{"compound": "Rh2LaSi2N", "space_group": "I4/mmm", "system": "+4.5% (100) biaxial strain, out-of-plane dimension fixed", "method": "PET-OMAD-S (machine-learned potential)", "strain energy E_s [meV atom⁻¹]": 71.82, "direction-averaged in-plane stress σ_ip (positive for tension) [GPa]": 15.05}
{"compound": "In2AgCuS4", "space_group": "I-4", "method": "WC", "volume [Å3/atom]": 22.7}